crystal & symmetry & case & functional & remark & surface energy [J m⁻²] \\
\hline
tetragonal La$_{2}$ScAg intermetallic & P4mm & (110) surface, thickness t = 10.0 Å & r²SCAN & - & 0.78 \\
rhombohedral RuPt$_{2}$Al$_{4}$ intermetallic & R$\bar{3}$m & (11$\bar{2}$0) surface, thickness t = 10.5 Å & HSE & doubtful: it includes the strain energy of another functional's geometry & 1.90 \\
tetragonal HfZrBi intermetallic & I4mm & (110) surface, thickness t = 10.6 Å & MACE-MPA-0 (machine-learned potential) & - & 1.06 \\
tetragonal Pd$_{4}$Au$_{5}$ intermetallic & I4/mmm & (110) surface, thickness t = 12.0 Å & HISS & doubtful: it includes the strain energy of another functional's geometry & 1.22 \\
In2S3 & Imm2 & (110) surface, 11.2 Å film & r²SCAN & - & 0.45 \\
tetragonal Fe$_{3}$Al intermetallic & I4/mmm & (100) surface, thickness t = 4.0 Å & EAM (force field) & - & 1.48 \\
Ti5In & Amm2 & (010) surface, 4.4 Å film & r²SCAN & - & 1.78 \\
monoclinic Ti$_{3}$TaNb intermetallic & C2/m & (110) surface, thickness t = 9.6 Å & SevenNet-l3i5 (machine-learned potential) & - & 1.61 \\